Calculated properties

| compound | space group | method | calculated band gap [eV] |
|---|---|---|---|
| W6Ta | R-3 | r2SCAN+rVV10 | 0.00 |